Calculated properties

N dangling-bond site backed by two Si with H added, close to the Si3N4/polar-Al0.25Ga0.75N interfaces, 2.8 Å inside a-Si3N4, from interface 1, the metal face (0001) of Al0.25Ga0.75N against Si3N4 / hybrid DFT (HSE06) (remark: one site in one model; this method missed its lab check) / isotropic 14N hyperfine parameter at the most spin-polarized atom in charge state +1: 28.2 MHz
N on O's site with added H near the interface of amorphous Al2O3 on bixbyite In2O3(001), 2.5 Å into the bixbyite In2O3 from interface 1 / hybrid DFT (HSE06) (remark: one site in one model; the passivant doesn't stay bonded at the defect; its depth differs with its charge; this method missed its lab check) / isotropic 14N hyperfine parameter at the most spin-polarized atom in charge state +5: 35.7 MHz
N_O point defect close to the interface of amorphous Al2O3 on amorphous In3GaZn2O8, interface 1, depth 0.1 Å into a-In3GaZn2O8, CN(Al) = 1, CN(Ga) = 1, CN(In) = 1 / hybrid DFT (HSE06) (remark: one site in one model; this method missed its lab check) / isotropic 14N hyperfine parameter at the most spin-polarized atom in charge state 0: 31.0 MHz